{"formula": "interstitial Ga atom in densified a-SiO₂", "case": "charge q = +1, average of all cells", "xc": "r2SCAN", "remark": "the glass is a bond-switching model", "Bader charge of Ga (at the start of migration) [e]": 0.87, "net spin moment (at the start of migration) [μB]": 0.0, "distance from Ga to its nearest atom (at the start of migration) [Å]": 2.45, "strain energy of the glass (at the start of migration) [eV]": 0.35}
{"formula": "clean (110)-oriented GaAs surface", "case": "surface Ga atom (bonded to 3 As, and to Cl of the adsorbate; 0.2 Å below the adsorbate-free surface's top heavy atom) beside reacted Cl2 (split into Cl (on As) and Cl (on Ga)), adsorption density 0.74 nm⁻²", "xc": "r2SCAN on r2SCAN+rVV10 geometries", "remark": "other products may be lower", "Bader charge of Ga (ground state) [e]": 0.94, "Bader charge of Ga (with the core hole, counting its charge) [e]": 0.94}